Computed values

crystal	space group	case	theory	K0 [GPa]
Li₂MgZnAs₂	P-4m2, tetragonal	1 + 1 superlattice	PET-OMat-S (machine-learned potential)	51
TiPt₂	Immm, orthorhombic	-	PET-MAD-S 1.6 (machine-learned potential)	191
Zn2As3Br	C2/c	-	LDA	58
MgTiIrIn	F-43m	-	r2SCAN	148
NaLi2P	Fm-3m	-	PBEsol	40
Cd2ScGe	P4/mmm	-	PET-OMat-S (machine-learned potential)	66
InGaV₂O₈	C2/m, monoclinic	-	PBEsol	91
Li₂SrI₄	C2/m, monoclinic	-	PET-OMat-S (machine-learned potential)	10